With DFT (r2SCAN), we obtain for the (10-10) surface of 6H-BaRuO$_{3}$ (terminated by half a layer of Ba$_{2}$Ru$_{2}$, with O beneath) a moment within spheres of topmost atoms (Ru) of 0.69 μB.